Calculated properties

When HfSn2S6 in C2/m is calculated with HSE06@PBE, the calculated bandgap is 1.6 eV.
When the TaMo (010) surface in C2/m (6.8 Å film) is calculated with r2SCAN, the calculated bandgap is 0.0 eV.